{"compound": "hexagonal La2O3", "system": "Ge_La-Si_La, charge +1, spin 1/2, about C1 symmetry, nucleus: La with 7 O at 2.31 to 3.01 Å, 4.88 Å from the atom with the most spin", "method": "PBEsol on HSE06 geometries", "remark": "this charge is never the stable one", "net spin on the atom (in its Voronoi cell) [electrons]": 0.006}